Computed values

Crystal & Symmetry & Theory & Volume per atom [Å^3/atom] \\
\hline
BaSiSe₃ & C2/m, #12 & MS-PBEl & 30.9 \\